First-principles data

formula & symmetry & system & theory & remark & result \\
\hline
monoclinic Cd$_{2}$Hg$_{2}$SSe$_{3}$ & Pm & neutral Se vacancy ($\mathrm{V_{Se}}$) (site 3 of 3), 32-atom supercell, elemental reference states & LDA & doubtful: it includes the strain energy of another functional's geometry & formation energy 2.35 eV \\
monoclinic BaSn$_{5}$Te$_{6}$ & C2/m & neutral Sn vacancy ($\mathrm{V_{Sn}}$) (site 1 of 3), 36-atom supercell, elemental reference states & r²SCAN & doubtful & formation energy 0.86 eV \\
monoclinic In$_{3}$Al$_{2}$PSb$_{4}$ & Cm & - & PBEsol & - & transverse speed of sound in a polycrystal 2.239 km/s; elastic Debye temperature 238.8 K \\
monoclinic CaMg$_{3}$C$_{6}$ & Pm & - & PBEsol & - & mean electronic relative permittivity 5.920; long-wavelength refractive index (mean over directions) 2.433 \\